Simulation summary

crystal  case  theory  remark  shortest F-Al distance [Å]  shortest F-Sc distance [Å]
L12-Al3Sc(111)/F (11.5 nm⁻²)/L12-Al3Sc(111) stack  bottom to top, close-packed rows parallel, leads twinned  r2SCAN meta-GGA  an idealized interface; a lower structure may exist  1.74  1.99